Computed values

orthorhombic BaCl$_2$(010) slab, 9.4 Å thick layer | PBEsol+D3 | computed E$_g$ (direct) 4.946 eV
tetragonal ThO$_2$ [I4/mmm, #139], N replacing O, (001)-oriented, in-plane biaxial strain of -2%, 1 of 16 sites doped | DFT (PBEsol) | net magnetic moment of the simulation cell (spin only) 1 Bohr magnetons | max. atomic spin moment m$_s$ 0.532 Bohr magnetons
tetragonal SnO$_2$ [I4/m, #87] | RPBE | computed largest gap near E$_F$ 2.076 eV | computed energy gap between occupied and unoccupied states 2.076 eV [experimental value: SnO2 (phase not stated): band gap = 3.5 eV (approximate value, undoped n-type)]
CuPt-ordered InGaSb2 [R3m], (11-20) surface, 8.9 Å film | r2SCAN meta-GGA | ionisation energy 4.8 eV